| formula | space group | system | method | spin population summed over all B atoms [electrons] | spin population summed over all Mg atoms [electrons] | spin population summed over all O atoms [electrons] | spin population summed over all Si atoms [electrons] |
|---|---|---|---|---|---|---|---|
| α-quartz silicon(IV) oxide | No. 154 | Mg_Si-B_Si associate, charge -2, spin 1/2, about C1 symmetry | PBEsol on HSE06 geometries | -0.01 | 0.00 | 1.01 | 0.00 |